Relaxed structures from a DFT study of Al on Zn's site in MgZn3Se4 (P-43m)

They can include metastable forms and reference structures, such as a clean host or a free molecule. Learned potentials proposed many of the starting structures, and made any amorphous part.

A periodic cell (AlMg6Se24Zn17, charge -3), relaxed in DD-RSH-CAM with forces of up to 0.11 eV/Å left:
48
Lattice="-5.7376 -5.7376 5.7376 -5.7376 5.7376 5.7376 -5.7376 0 -11.4751" pbc="T T T"
Se -7.491 1.355 -7.301
Se -9.981 -1.505 -7.045
Mg -5.553 0.333 -5.98
Zn -8.656 2.847 -5.756
Mg -11.44 -5.683 -5.59
Zn -8.475 -2.872 -5.642
Se -6.967 -1.328 -4.456
Se -10.07 1.429 -4.283
Se -10.036 -4.127 -4.186
Zn -8.369 0.137 -3.008
Zn -14.282 -0.059 -2.868
Zn -11.501 2.852 -2.824
Zn -2.96 -0.039 -2.724
Al -11.42 -2.722 -2.105
Se -7.06 1.757 -1.583
Se -9.976 4.307 -1.558
Se -4.425 -1.488 -1.366
Se -12.885 1.402 -1.426
Se -8.75 -1.025 -0.96
Zn -9.344 -3.45 -0.854
Mg -11.198 -0.383 -0.533
Mg -6.286 -0.187 -0.091
Zn -8.638 2.853 -0.042
Se -12.85 -1.427 1.232
Se -10.044 1.375 1.337
Se -4.54 1.377 1.325
Se -1.505 -1.457 1.504
Se -7.279 4.288 1.517
Se -9.914 -4.257 1.585
Se -7.173 -1.567 1.79
Zn -14.263 -0.014 2.701
Zn -11.426 2.851 2.74
Zn -11.336 -2.664 2.754
Zn -3.146 -0.055 2.754
Zn -8.56 0.069 2.865
Zn -5.766 2.86 2.871
Zn -5.752 -2.911 3.115
Se -12.834 1.371 4.136
Se -10.019 -1.308 4.322
Se -4.34 4.314 4.308
Se -7.261 -4.356 4.442
Se -7.222 1.532 4.381
Zn -8.757 -2.868 5.759
Mg -5.847 -0.087 5.797
Mg -11.548 0.041 5.811
Zn -8.709 2.879 5.816
Se -7.264 -1.605 7.211
Se -10.059 1.445 7.322

A periodic cell (AlMg6Se24Zn17, charge -2, net moment 1 μB), relaxed in DD-RSH-CAM with forces of up to 0.12 eV/Å left:
48
Lattice="-5.7376 -5.7376 5.7376 -5.7376 5.7376 5.7376 -5.7376 0 -11.4751" pbc="T T T"
Mg -5.762 -0.011 -11.41
Se -7.445 1.324 -7.305
Se -9.99 -1.524 -7.06
Mg -5.654 0.178 -5.883
Zn -8.633 2.85 -5.782
Zn -8.502 -2.903 -5.671
Se -7.059 -1.387 -4.382
Se -10.065 -4.229 -4.256
Se -10.054 1.462 -4.3
Se -12.908 -1.636 -4.192
Zn -8.408 0.171 -2.986
Zn -14.282 -0.061 -2.883
Zn -2.962 -0.016 -2.797
Zn -11.495 2.866 -2.842
Al -11.365 -2.917 -2.33
Se -7.053 1.761 -1.586
Se -9.986 4.314 -1.545
Se -4.416 -1.435 -1.373
Se -12.869 1.388 -1.439
Se -8.855 -0.906 -0.9
Zn -9.378 -3.292 -0.818
Mg -11.183 -0.19 -0.298
Mg -6.237 -0.13 -0.06
Zn -8.622 2.872 -0.034
Se -12.839 -1.433 1.237
Se -4.503 1.389 1.344
Se -10.012 1.446 1.433
Se -9.962 -4.244 1.485
Se -1.518 -1.473 1.494
Se -7.26 4.293 1.51
Se -7.172 -1.588 1.729
Zn -14.262 -0.027 2.71
Zn -11.312 -2.66 2.77
Zn -3.137 -0.077 2.756
Zn -11.452 2.865 2.824
Zn -8.515 0.04 2.878
Zn -5.767 2.85 2.871
Zn -5.743 -2.919 3.066
Se -12.919 1.407 4.173
Se -9.986 -1.317 4.341
Se -4.315 4.296 4.28
Se -7.278 -4.345 4.389
Se -7.205 1.517 4.389
Zn -8.709 -2.877 5.787
Mg -5.814 -0.084 5.803
Mg -11.556 0.046 5.787
Zn -8.715 2.883 5.785
Se -10.042 1.43 7.292
